Calculated properties

crystal	symmetry	method	result
IrIBr6	C2/m, No. 12	r²SCAN+rVV10	abs. cross section per particle volume (small sphere in water, 400–700 nm) 12 μm²/μm³; abs. cross section per particle volume (small sphere in water, 700–1350 nm) 11 μm²/μm³
Ca2Au7Ge	P-4m2, No. 115	r2SCAN meta-GGA	closest Au–Au contact distance 2.66 angstrom; dNN(Au–Ge) 2.79 angstrom; dNN(Ca–Au) 3.11 angstrom
AgCuS2	Pmmm, No. 47	r2SCAN meta-GGA	450 nm reflectance 26 %; 550 nm reflectance 33 %; 633 nm reflectance 35 %; 650 nm reflectance 33 %
Na3Sr3AlAs4	P63mc, No. 186	HSE06 hybrid DFT	calculated Eg 1.45 eV
RbAg2ReBr8	P-1, No. 2	r²SCAN+rVV10	mean atomic volume 29.1 Å³/atom
TiCoPtZn	F-43m, No. 216	r2SCAN meta-GGA	PDOS(EF) of titanium 3d orbitals per eV per atom of Ti 0.60; PDOS(EF) of cobalt 3d orbitals per eV per atom of Co 0.22; PDOS(EF) of platinum 5d orbitals per eV per atom of Pt 0.14; PDOS(EF) of zinc 3d orbitals per eV per atom of Zn 0.009
V5W2Mo5	C2/m	r2SCAN meta-GGA	abs. cross section per particle volume (small sphere in water, 400–700 nm) 10 μm²/μm³; abs. cross section per particle volume (small sphere in water, 700–1350 nm) 3.8 μm²/μm³
Mo3Ni3C	Fd-3m, No. 227	r2SCAN meta-GGA	magnetic moment 0.10 Bohr magnetons per atom
CeEuAu2	P21/m	r2SCAN meta-GGA	avg. Bader charge (Ce) 1.46 e; avg. Bader charge (Eu) 1.29 e; avg. Bader charge (Au) -1.37 e
SrMgAl	Imma, No. 74	r2SCAN meta-GGA	ε″ (interband, 3 eV) 7.8; ε″ (interband, 5 eV) 3.1
Pd5Sb2Se2	C2/m, No. 12	r2SCAN meta-GGA	n(Pd 4d) per atom summed over filled states 9.2; occupied Pd 4d band centre relative to EF -3.26 eV; n(Sb 5s) per atom summed over filled states 1.7; occupied Sb 5s band centre relative to EF -9.79 eV; n(Sb 5p) per atom summed over filled states 3.1; occupied Sb 5p band centre relative to EF -4.11 eV
C10H16O2	Cc, No. 9	r²SCAN+rVV10	c-axis electron effective mass 5.1 mₑ; me* along b 16 mₑ